Compound, Space group, System, Method, Remark, Surface formation energy [J/m2], experiment
SrCuSb, P63/mmc, "(11-20) surface, 6.7 Å film", GGA-PBE, doubtful: it includes the strain energy of another functional's geometry, 0.78, -
L10 MnGa, P4/mmm, "(110) surface, 11.3 Å film", PET-OMat-S (machine-learned potential), -, 1.29, -
Mo5As4, I4/m, "(110) surface, 20.3 Å film", r²SCAN, doubtful: it includes the strain energy of another functional's geometry, 1.06, -
monoclinic Nb6C5, C2/m, "(110) surface, 9.1 Å film", SevenNet-0 (machine-learned potential), -, 2.29, -
beta-Sn, I41/amd, "(110) surface, 10.3 Å film", MACE-MPA-0 (machine-learned potential), -, 0.46, "Sn (I41/amd): mean surface energy 0.685 J/m² (solid-vapour, at the melting point)"
Ti2Pt2GeSi, R3m, "(11-20) surface, 8.3 Å film", GGA-PBEsol, -, 2.22, -
Ga₄P₂AsSb(010) slab, Cm, 8.0 Å thick film, PET-OMat-S (machine-learned potential), -, 0.53, -
TiGeO4, Pmn21, "(100) surface, 4.4 Å film", GGA-PBE, doubtful: it includes the strain energy of another functional's geometry, 1.78, -
Al₂AsBi(11-20) slab, R3m, 8.4 Å thick film, LDA, -, 0.57, -
In₂GaN₃(100) slab, Cmc2₁, 5.2 Å thick film, LDA, -, 1.80, -
Mg₄CdO₅(010) slab, Immm, 8.7 Å thick film, PBE+D3, doubtful: it includes the strain energy of another functional's geometry, 1.16, -
SnSiO₄(110) slab, C222₁, 5.1 Å thick film, SevenNet-l3i5 (machine-learned potential), -, 0.32, -
magnesium germanium nitride(11-20) slab, P3m1, 6.5 Å thick film, PBE+D3(BJ), doubtful: it includes the strain energy of another functional's geometry, 1.47, -
Al₃PAs₂(11-20) slab, P3m1, 8.0 Å thick film, PBE+D3(BJ), doubtful: it includes the strain energy of another functional's geometry, 0.98, -
TiW₂(010) slab, Cmmm, 13.5 Å thick film, GGA-PBE, -, 2.66, -
Ni₂Cu₃(001) slab, Immm, 12.7 Å thick film, GGA-PBEsol, doubtful: it includes the strain energy of another functional's geometry, 3.12, -
NiFe(10-10) slab, R-3m, 3.6 Å thick film, EAM (force field), -, 1.81, -
ThCr2Si2-type Ba122(101) slab, -, 11.4 Å thick film, r2SCAN+rVV10, doubtful: it includes the strain energy of another functional's geometry, 1.48, -
cubic barium chloride(110) slab, Fm-3m, 15.5 Å thick film, r²SCAN, doubtful: it includes the strain energy of another functional's geometry, 0.30, -
hexagonal close-packed lithium(0001) slab, -, 20.0 Å thick film, MEAM (force field), -, 0.37, -
TiPtSi₂(010) slab, Pmc2₁, 14.0 Å thick film, LDA, doubtful: it includes the strain energy of another functional's geometry, 1.69, -
cubic indium nitride(110) slab, -, 7.1 Å thick film, GGA-PBE, -, 1.25, -
MnZnTe₂(10-10) slab, P-3m1, 10.7 Å thick film, MACE-MPA-0 (machine-learned potential), -, 0.21, -
CoNi₂Si₆(100) slab, I4/mmm, 3.8 Å thick film, GGA-PBE, doubtful: it includes the strain energy of another functional's geometry, 1.39, -
NaYZnN₂(100) slab, I4mm, 3.5 Å thick film, GGA-PBE, -, 0.75, -
MgHgTe₂(11-20) slab, R3m, 6.9 Å thick film, LDA, doubtful: it includes the strain energy of another functional's geometry, 0.35, -
MgZnO2, P3m1, "(11-20) surface, 4.9 Å film", LDA, doubtful: it includes the strain energy of another functional's geometry, 1.46, -
ruthenium diboride(100) slab, Pmmn, 5.7 Å thick film, PET-MAD-S 1.6 (machine-learned potential), -, 2.90, -
rock-salt TiC, Fm-3m, "(001) surface, 12.9 Å film", GGA-PBEsol, -, 1.89, TiC (Fm-3m): mean surface energy 1.19 J/m² (face)
beta-TaNO(001) slab, P2₁/c, 7.7 Å thick film, SevenNet-0 (machine-learned potential), -, 1.43, -
RhPt(110) slab, P4/mmm, 7.7 Å thick film, MACE-MPA-0 (machine-learned potential), -, 2.06, -
Ti₂Mo₂CN(100) slab, Imm2, 8.4 Å thick film, PET-OMat-S (machine-learned potential), -, 1.90, -